First-principles data

DFT-r2SCAN predicts that infinite-layer SrCuO2 has an electron effective mass of 0.75 m0.
DFT-r2SCAN gives Ba3Al2N4 (C2/c) a shortest Al–N bond length of 1.92 Å and a shortest Ba–N bond length of 2.70 Å.
DFT-r2SCAN predicts that ScMg4Pt15 (P4/mmm) (remark: metallic, and in good metals electrons carry most of the heat) has a B/G of 2.32, a longitudinal wave speed c_L of 4.43 km/s, a v_t of 2.32 km/s, a mean sound speed of 2.59 km/s, a θ_D of 311 K and a κ_ph,min of 0.82 W m-1 K-1.
DFT-r2SCAN gives Sc3S4 (I4/mmm) an absorption cross section per particle volume (C_abs/V) for a small sphere immersed in water, 400 to 700 nm of 6.8 μm²/μm³ and an absorption cross section per particle volume (C_abs/V) for a small sphere immersed in water, 700 to 1350 nm of 18 μm²/μm³.